First-principles data

Formula; Case; Functional; Bader partial charge of bismuth [e]; Shortest bismuth–nitrogen distance [Å]
one Bi atom on free-standing graphene with a divacancy whose 4 rim atoms are replaced by N and O in turn; where it lands; r2SCAN+rVV10; 0.66; 2.29